First-principles data

DFT-r2SCAN predicts that Ruddlesden-Popper distrontium iridium tetroxide has a modulus of rigidity of 54 GPa and a Young's modulus of 143 GPa.
r²SCAN+rVV10 predicts that Ga2 Mg2 S3 Te2 (P-3m1) has a modulus of rigidity of 23 GPa and a Young's modulus of 57 GPa.
r²SCAN+rVV10 predicts that Cu1 Ga1 S4 Sn1 (I-4) has a modulus of rigidity of 27 GPa and a Young's modulus of 68 GPa.
DFT-r2SCAN predicts that Ga1 Mn5 (Cmmm) has a modulus of rigidity of 55 GPa and a Young's modulus of 134 GPa.
DFT-r2SCAN predicts that Ba3 Mg1 O1 (Pm-3m) has a modulus of rigidity of 14 GPa and a Young's modulus of 35 GPa.
DFT-r2SCAN predicts that La2PtSi2 (C2/m) has a modulus of rigidity of 35 GPa and a Young's modulus of 92 GPa.
r²SCAN+U gives Co1 Fe4 O8 Zn1 (F-43m) a modulus of rigidity of 74 GPa and a Young's modulus of 195 GPa. Experiment gives Co0.5Zn0.5Fe2O4 (alloy, Fd-3m) a Young's modulus of 164 GPa (polycrystal, sintered, measured density 5.19 g/cm3).
r²SCAN+rVV10 predicts that Be1 S5 Zn4 (I-4) has a modulus of rigidity of 41 GPa and a Young's modulus of 105 GPa.
r²SCAN+rVV10 gives 1T-germanium(II) iodide a modulus of rigidity of 11 GPa and a Young's modulus of 27 GPa.
DFT-r2SCAN predicts that Fe3 Pt13 (Amm2) has a modulus of rigidity of 70 GPa and a Young's modulus of 191 GPa.
DFT-r2SCAN gives Nb3B2 (P4/mbm) a modulus of rigidity of 178 GPa and a Young's modulus of 429 GPa.
DFT-r2SCAN predicts that L21-Ni2TiAl has a modulus of rigidity of 71 GPa and a Young's modulus of 189 GPa. In the lab, Ni2TiAl (phase not stated) shows a Young's modulus of 262.3 GPa (reaction phase in brazed joint, nanoindentation).
r²SCAN+rVV10 predicts that Cd2ZnTe3 (Imm2) has a modulus of rigidity of 17 GPa and a Young's modulus of 44 GPa.
r²SCAN+rVV10 predicts that Mg1 Rh2 (P6_3/mmc) has a modulus of rigidity of 59 GPa and a Young's modulus of 159 GPa.
DFT-r2SCAN predicts that Pt1 Sr1 Zn1 (Pnma) has a modulus of rigidity of 30 GPa and a Young's modulus of 79 GPa.
DFT-r2SCAN predicts that Li1 Lu1 Se2 (R-3m) has a modulus of rigidity of 30 GPa and a Young's modulus of 74 GPa.
r²SCAN+U gives Fe5SiO8 (R3m) a modulus of rigidity of 68 GPa and a Young's modulus of 181 GPa.
DFT-PBEsol gives tin triphosphide (SnP3) (R-3m) a modulus of rigidity of 29 GPa and a Young's modulus of 73 GPa.
DFT-r2SCAN predicts that MgTeO4 (P21/c) has a modulus of rigidity of 97 GPa and a Young's modulus of 238 GPa.
DFT-r2SCAN predicts that Hf5 Sc1 (P-62m) has a modulus of rigidity of 61 GPa and a Young's modulus of 151 GPa.
r²SCAN+rVV10 predicts that In1 Sn2 Te3 (P-3m1) has a modulus of rigidity of 21 GPa and a Young's modulus of 55 GPa.
DFT-PBEsol gives dizirconium silicide (Zr2Si) (I4/mcm) a modulus of rigidity of 93 GPa and a Young's modulus of 226 GPa.
DFT-r2SCAN predicts that Mg1 Ni3 Si2 (Imma) has a modulus of rigidity of 73 GPa and a Young's modulus of 190 GPa.
r²SCAN+rVV10 predicts that Er1 N2 Nb1 (P6_3/mmc) has a modulus of rigidity of 182 GPa and a Young's modulus of 444 GPa.